| Formula | System | Functional | Remark | Result |
|---|---|---|---|---|
| clean TiN(100) | reaction [C4H9S]* + MoOF4 → F* + [C4H9S]MoOF3* at a full inhibitor layer of butanethiol (bound by BuSH → C4H9S* + ½ H2; 5.6 per nm²), less one molecule per cell,, 1.78 nm² cell, gas at 10 Pa | transition-state theory on rev-vdW-DF2//r²SCAN+rVV10 | not checked against measurements; from a constrained structure, not a true saddle; in the adsorbed product the ligand only bridges to the surface; the adsorbed precursor is ionized, so this holds only at about one per cell; the product can fall back, so it assumes a further step that takes 1 s; the rate leaves out the wait in a deeper state, so may be far too fast; the reference layer relaxed to a lower form; the top may be a constrained point on the way into the layer; with estimated vibrations | log10(r_net / s⁻¹) per site at 250 °C, competing reactions neglected -2.5; log10(r_net / s⁻¹) per site at 400 °C, competing reactions neglected -5.1; log10(r_net / s⁻¹) per site at 550 °C, competing reactions neglected -6.7 |
| bare Ru(0001) | reaction Hf(NMe2)4 → C8H23HfN4* + H* (by C-H scission; Hf(NMe2)4 = tetrakis(dimethylamido)hafnium) at a full inhibitor layer of acetylacetone (enol) (bound by Hacac → C5H7O2* + ½ H2; 2.5 per nm²), 1.57 nm² cell, gas at 10 Pa | transition-state theory on r²SCAN+rVV10 | not checked against measurements; assumes that the H is carried off; the inhibitors move aside, over an unknown barrier; with estimated vibrations | log10(r_net / s⁻¹) per site at 150 °C, competing reactions neglected -6.0; log10(r_net / s⁻¹) per site at 250 °C, competing reactions neglected -6.1; log10(r_net / s⁻¹) per site at 350 °C, competing reactions neglected -6.2 |
| amorphous Al2O3 with 7.2 OH per nm² | reaction O-H* + WF6 → O-WF5* + HF at a full inhibitor layer of aniline (bound by aniline + OH* → C6H6N* + H2O; 4.5 per nm²), 1.11 nm² cell, gas at 10 Pa | transition-state theory on r²SCAN+rVV10 | not checked against measurements; a higher saddle may lie on the way; an unconfirmed saddle; one patch of a glass that a learned potential made; the slab has a lower form; with estimated vibrations | log10(r_net / s⁻¹) per site at 250 °C, competing reactions neglected -20.8; log10(r_net / s⁻¹) per site at 400 °C, competing reactions neglected -16.3; log10(r_net / s⁻¹) per site at 550 °C, competing reactions neglected -13.4 |
| non-crystalline SiO2 with 4.1 surface OH groups per square nanometer | reaction O-H* + MoO2Cl2 → O-MoO2Cl* + HCl at a full inhibitor layer of aniline (bound by aniline + OH* → C6H6N* + H2O; 3.4 per nm²), 1.45 nm² cell, gas at 10 Pa | transition-state theory on rev-vdW-DF2//r²SCAN+rVV10 | not checked against measurements; one patch of a glass that a learned potential made; the slab has a lower form; with estimated vibrations | log10(r_net / s⁻¹) per site at 250 °C, competing reactions neglected -13.5; log10(r_net / s⁻¹) per site at 400 °C, competing reactions neglected -10.5; log10(r_net / s⁻¹) per site at 550 °C, competing reactions neglected -8.6 |